{"formula": "SiHI2 adsorbed on Si-terminated PtSi(011) (axes b < a < c) precovered with 3.8 CH2CHCH2 per nm²", "case": "1.58 nm² cell", "xc": "optB88-vdW//rev-vdW-DF2", "remark": "the same calculation in rev-vdW-DF2 missed its lab check on clean surfaces", "formation energy relative to HI(g), SiH4(g) and H2(g) [eV]": -2.47, "change in adsorption energy relative to the clean surface (positive = weaker binding) [eV]": 0.25}
{"formula": "Si (silicon)", "case": "interstitial B atom, charge +1, C3v symmetry, atom: the defect's B, with 5 Si as neighbours", "xc": "r2SCAN", "Einstein frequency along the stiffest axis (all other atoms fixed) [1/cm]": 675, "single-atom vibrational frequency along the axis of intermediate stiffness with all other atoms frozen [1/cm]": 396, "lowest vibrational wavenumber from the single-atom partial Hessian (all other atoms frozen) [1/cm]": 395}
{"formula": "intermediate complex in the ligand exchange MoF6 + AlCl3 → MoClF5 + AlCl2F in the gas phase", "case": "singlet, with both the old and the new bonds", "xc": "PW6B95-D3(BJ)//ωB97X-D3(BJ)", "remark": "not checked against measurements", "enthalpy at 298 K with respect to the infinitely separated reactants [kJ/mol]": -48.1}
{"formula": "InAs (indium(III) arsenide)", "sg": "F-43m", "case": "Cd replacing In at the coherent twin interface with (111) twin plane, a rotation twin, charge -1", "xc": "r2SCAN", "net atomic charge of Cd from Bader analysis, site nearest the fault plane [e]": 0.57, "dNN(Cd), site closest to fault plane [angstrom]": 2.638, "cadmium Bader net charge away from the fault (bulk-like site) [e]": 0.56, "dNN(Cd) far from the fault [angstrom]": 2.635}
{"formula": "InGaZnO4 (IGZO)", "sg": "P2/m", "case": "Al replacing Ga neighboring N replacing O, Ga and Zn ordered in rows, charge +2, C1 but nearly Cs symmetry", "xc": "PBEsol at r2SCAN's lattice", "remark": "the defect has a further local mode, which wasn't calculated", "N–O bond length at the defect [angstrom]": 1.396, "average distance between the defect Al atom and 3 neighboring O atoms [angstrom]": 1.789}
{"formula": "GaN (gallium(III) nitride)", "case": "Zn replacing Ga, charge 0, spin 1/2, about Cs symmetry, nucleus: N with 3 Ga at 1.91 to 1.93 Å and 1 Zn at 1.99 Å, 3.32 Å from the atom with the most spin, mean of 2 alike", "xc": "HSE06", "isotropic ¹⁴N hfcc [MHz]": 2.20, "axial part b of the ¹⁴N hyperfine interaction (A∥ = a_iso + 2b) [MHz]": 3.28, "CQ(¹⁴N) [MHz]": -0.79, "η": 0.78, "atomic spin population (Voronoi partitioning) [electrons]": 0.060, "PAW-sphere s spin population of the atom [electrons]": 0.002}
{"formula": "CuCl2(001)", "case": "ligand transfer Cl* + Al(CH3)3 → CH3* + AlCl(CH3)2, which hands CH3 to a top Cu atom (originally bonded to 4 Cl), 1.67 nm² cell", "xc": "transition-state theory on rev-vdW-DF2//r2SCAN+rVV10", "remark": "r2SCAN+rVV10 missed its lab check on barriers; a higher saddle may lie on the way; a lower magnetic state may exist; a lower path may exist; a spin crossing wasn't calculated; its electronic state is in doubt", "log10(rate/s⁻¹) per free site, from the gas at 1 Torr and 150 °C": -0.8, "log10(rate/s⁻¹) per free site, from the gas at 1 Torr and 250 °C": -0.5, "log10(rate/s⁻¹) per free site, from the gas at 1 Torr and 350 °C": -0.3, "log10 of the unimolecular rate constant in s⁻¹ at 150 °C, adsorbed state to transition state": 5.0, "log10 of the unimolecular rate constant in s⁻¹ at 250 °C, adsorbed state to transition state": 6.4, "log10 of the unimolecular rate constant in s⁻¹ at 350 °C, adsorbed state to transition state": 7.3}
{"formula": "tetragonal zirconium oxide", "case": "Y replacing Zr", "xc": "DD-RSH-CAM", "remark": "this charge state isn't settled", "r_min(Y–O), charge state q = +1 [angstrom]": 2.16, "distance of the Y atom from the lattice site, charge +1 [angstrom]": 0.08, "r_min(Y–O), charge state q = -1 [angstrom]": 2.22, "distance of the Y atom from the lattice site, charge -1 [angstrom]": 0.00}
{"formula": "gas-phase dipolar dissociation e⁻ + BeCl → Be⁺ + Cl⁻ + e⁻", "xc": "B2GP-PLYP-D3(BJ)//ωB97X-D3(BJ)", "remark": "not checked against measurements", "thermochemical threshold at 0 K [eV]": 9.45}
{"formula": "LiTaO3 (lithium tantalate)", "sg": "R3c", "case": "LiNbO3-type structure, in uniaxial strain normal to (11-20), lateral lattice held", "xc": "PBEsol", "tensile stress (true) at 1.2% extension [GPa]": 2.75, "tensile stress (true) at 3% extension [GPa]": 6.47, "tensile stress (true) at 6% extension [GPa]": 11.0, "tensile stress (true) at 7.5% extension [GPa]": 12.0, "tensile stress (true) at 9% extension [GPa]": 12.0, "tensile stress (true) at 12% extension [GPa]": 11.9}
{"formula": "hydroxylated α-Al2O3(1-102), with 4.1 terminal OH and 4.1 bridging OH per nm²", "case": "reaction O-H* + HfCl4 → O-HfCl3* + HCl (first ligand exchange), 1.22 nm² cell", "xc": "transition-state theory on ωB97M-V//r2SCAN+rVV10", "remark": "r2SCAN+rVV10 missed its lab check on barriers; the products lie above the transition state", "log10(k/s⁻¹) from an intermediate at 100 °C": -9.2, "log10(k/s⁻¹) from an intermediate at 200 °C": -4.3, "log10(k/s⁻¹) from an intermediate at 300 °C": -1.1, "log10(k/s⁻¹) from an intermediate at 400 °C": 1.2}
{"formula": "amorphous 2:1:1 indium-gallium-zinc oxide", "case": "Ga atom (bonded to 4 O; 3.64 Å from the defect) at interstitial H (charge +1; as a hydroxyl; nearest metals In at 2.7 Å, In at 2.7 Å, In at 2.8 Å, In at 3.2 Å and Ga at 3.4 Å)", "xc": "HSE06 on r2SCAN geometries", "remark": "such values missed their lab check; a learned potential made the glass", "nuclear quadrupole coupling constant C_Q of ⁷¹Ga [MHz]": -10.0}
{"formula": "wurtzite GaN with Ca on 16.7% of the cation sites and Ti on 16.7% of the cation sites", "case": "stress-free, one quasi-random Ga32Ca8Ti8N48 cell, single domain", "xc": "r2SCAN+rVV10", "remark": "not checked against measurements", "C11 [GPa]": 262, "C12 [GPa]": 129, "C13 [GPa]": 110, "C33 [GPa]": 242, "C44 [GPa]": 68}
{"formula": "amorphous 2:1:2 indium-gallium-zinc oxide", "case": "O atom (bonded to 1 In, 2 Ga and 1 Zn; 3.22 Å from the defect) at an O vacancy (charge 0; the missing O was bonded to 1 In, 1 Ga and 2 Zn; nearest metals Zn at 1.5 Å, Ga at 1.7 Å, In at 1.9 Å, Zn at 2.6 Å and Zn at 3.6 Å)", "xc": "HSE06 on r2SCAN geometries", "remark": "such values missed their lab check; a learned potential made the glass", "NQCC C_Q for ¹⁷O [MHz]": -3.28}
{"formula": "nitrogen substituting for oxygen in amorphous indium zinc oxide with In:Zn = 1:1", "case": "at an O site originally bonded to Zn at 1.96 Å, In at 2.02 Å, In at 2.14 Å", "xc": "DD-PBE0", "remark": "a learned potential made the glass; not checked against measurements, and a related check on crystals missed; a single hole may be bound too weakly; one site in one model", "(+/0) charge transition level below the CBM [eV]": 0.79, "(0/-) charge transition level below the CBM [eV]": 0.42, "(+/0) charge transition level above the VBM [eV]": 1.97, "(0/-) charge transition level above the VBM [eV]": 2.34}
{"formula": "3-hexyne adsorbed on Mo(110), with half a layer of O in threefold hollows (2×1)", "case": "coverage 0.89 per nm², intact", "xc": "r2SCAN+rVV10", "remark": "not checked against measurements; a bond of the surface opens", "energy of adsorption, negative when adsorption is favorable [eV]": -3.54}
{"formula": "the gas-phase reaction MoEt6 + NH3 → MoEt5(NH2) + C2H6", "xc": "PBE0-D3(BJ)", "remark": "not checked against measurements", "reaction enthalpy at 298 K [kJ/mol]": -93.1, "entropy change of the reaction at 298 K and 1 bar [J/(mol K)]": -17}
{"formula": "chlorine substituting for oxygen in amorphous indium gallium oxide with In:Ga = 3:1", "case": "mean over sites", "xc": "DD-PBE0", "remark": "a learned potential made the glass; not checked against measurements", "ΔE_rxn of O vacancy filling (½Cl2 reference, charge +2 → +1, EF = EC, negative when favored) [eV]": -1.25}
{"formula": "β-silicon nitride", "case": "interstitial Ta atom, charge -2, spin 1/2, about C1 symmetry, nucleus: Si with 4 N at 1.71 to 1.75 Å, 3.46 Å from the atom with the most spin, mean of 2 alike", "xc": "DD-PBE0 on HSE06 geometries", "remark": "a lower, rearranged state exists; the isotropic part lacks core polarization", "isotropic part of the ²⁹Si hyperfine tensor [MHz]": -9.94, "A_dip(²⁹Si) (A∥ = A_iso + 2A_dip) [MHz]": -0.45}
{"formula": "aqueous cleavage of the Si-Si bond of Si(OSiH3)3-SiH3 (a cluster model of silicon under its native oxide) by water", "case": "3 further explicit waters, in pure water, an alternative to the lowest path found, associative path", "xc": "ωB97M-V/SMD//B3LYP-D4", "remark": "this method missed its lab check", "ΔG‡(25 °C, largest rise from reactants or any earlier minimum) [kJ/mol]": 116.3}
{"formula": "amorphous Ta2O5 with 4.7 OH per nm²", "case": "full inhibitor layer of acetylacetone (enol) (bound by Hacac + OH* → C5H7O2* + H2O), 1.27 nm² cell, 3.1 molecules per nm²", "xc": "r2SCAN+rVV10", "remark": "one patch of a glass that a learned potential made; the slab has a lower form", "mean oxygen-tantalum bond length to the surface [angstrom]": 2.12, "average Bader partial charge of the largest surface-bound fragment of a molecule [e]": -0.67, "change in the cell's dipole moment from the uninhibited surface (positive if its positive end points outward) [e Å]": 0.51}
{"formula": "Ru(0001) (clean surface)", "case": "bis(ethylcyclopentadienyl)ruthenium adsorbed on a full inhibitor layer of trichloro(propyl)silane (bound by Si(nPr)Cl3 → SiC3H7Cl* + 2 Cl*; 1.3 per nm²), less one molecule per cell,, 1.57 nm² cell, gas at 10 Pa", "xc": "transition-state theory on r2SCAN+rVV10", "remark": "not checked against measurements; with estimated vibrations", "base-10 logarithm of the equilibrium fractional coverage of the intact adsorbate at 250 °C, without reactions": 0.0}
{"formula": "technetium–osmium neutral-atom pair in isolation", "case": "lowest electronic state found, head-on collision, by centre-of-mass energy", "xc": "scalar-relativistic r2SCAN", "remark": "not checked against measurements", "minimum approach distance at an energy of 300 eV [angstrom]": 0.948, "minimum approach distance at an energy of 1000 eV [angstrom]": 0.722, "minimum approach distance at an energy of 3000 eV [angstrom]": 0.530}
{"formula": "TiN(111) slab capped by a complete O plane in place of the next N plane, with one O–H bond per three capping O atoms", "case": "surface O atom (bonded to 3 Ti; accepting an H bond from F; 0.1 Å below the adsorbate-free surface's top heavy atom) beside reacted ClF3 (split into Cl (on Ti), 2 × F (on Ti) and HF (with H from the slab, with no bond to the surface)), coverage 1.08 per nm²", "xc": "PBEsol ΔSCF on r2SCAN+rVV10 geometries", "remark": "its lab check passed, but had no case like this; an idealized termination; other products may be lower", "O 1s binding energy (referenced to the Fermi level, calibrated to one measured line) [eV]": 530.27}